Simulation summary

| crystal | space group | case | functional | remark | result |
|---|---|---|---|---|---|
| 4H-SiC | P63mc | Hf on C's site, on the 2b site with 4 Si neighbours at a mean 1.88 Å | r2SCAN with HSE06 band edges | spin-orbit coupling matters here, and is left out; less sure for a partly filled d or f shell; an unsure finite-size correction; the host's gap may be too narrow | transition level ε(+3/+2) measured from the VBM 0.33 eV; transition level ε(+3/+2) measured down from the CBM 2.81 eV |
| gas-phase dissociative electron attachment e⁻ + GeMe3(OSiMe3) → GeMe2(OSiMe3)⁻ + CH3 | - | - | B2GP-PLYP-D3(BJ)//ωB97X-D3(BJ) | not checked against measurements | 0 K thermochemical threshold energy 1.74 eV |
| alpha-Al2O3 | No. 167 | complex of C on the Al site and N on the O site, charge +1, spin 1/2, about C1 symmetry, nucleus: N with 1 C at 1.33 Å and 2 Al at 2.05 to 2.13 Å, part of the defect and with the most spin | HSE06 | this charge is never the stable one | local p-channel spin population (PAW-sphere projection) 0.431 electrons |
| vacuum-separated HfO2 (110) slab containing 6 cation planes and constructed from the tetragonal structure (space group P42/nmc) | - | top and bottom surfaces each with 1 O swapped for as many NH per 26 Å², Miller indices of the 3.6 × 3.6 × 5.2 Å cell | r2SCAN+rVV10 | not checked against measurements; the film left that phase as it relaxed, and what it became depends on the search | cation interlayer distance d_1,2, counted from the surface and averaged over the two sides of the slab 2.593 angstrom; cation interlayer distance d_2,3, counted from the surface and averaged over the two sides of the slab 2.609 angstrom; cation interlayer distance d_3,4, counted from the surface and averaged over the two sides of the slab 2.603 angstrom |
| *N2H4 + *O → *NH2NH + *OH on Mo(321) | - | - | r2SCAN+rVV10//rev-vdW-DF2 | not checked against measurements | ΔrE for separately adsorbed species -0.39 eV |
| gas-phase reaction Al(CH3)3 + Si(OCH3)(OSiH3)3 → Al(OSi(OSiH3)3)(CH3)2 + C2H6 | - | second reactant: a molecular model of a methoxy group; surface modeled: silica | r2SCAN-D4//ωB97X-D3(BJ) | not checked against measurements; the new group bends back onto the metal, which a surface may not allow | 298 K reaction enthalpy -225.9 kJ/mol |
| wurtzite BeO | - | As on the O site, charge -1, defect conc. 1E20 cm-3, w/o free-carrier scattering | r2SCAN + T-matrix and Boltzmann transport | this method missed its lab check on dopants that give free carriers; the defect's scattering is probably a little low; the change in the bonds probably reaches beyond the atoms calculated | mean inverse phonon lifetime at 3 THz from defect-induced force-constant changes alone 0.85 ns⁻¹; mean inverse phonon lifetime at 4 THz from defect-induced force-constant changes alone 3.1 ns⁻¹; mean inverse phonon lifetime at 6 THz from defect-induced force-constant changes alone 22 ns⁻¹; mean inverse phonon lifetime at 8 THz from defect-induced force-constant changes alone 120 ns⁻¹; mean inverse phonon lifetime at 12 THz from defect-induced force-constant changes alone 130 ns⁻¹; mean inverse phonon lifetime at 16 THz from defect-induced force-constant changes alone 120 ns⁻¹ |
| gaseous BCl2(NHMe) | - | name: dichloro(methylamino)borane | r2SCAN-D4//ωB97X-D3(BJ) | not checked against measurements; the ion is at best metastable; a dipole-bound anion wouldn't show in this basis | adiabatic electron affinity Eea -0.48 eV |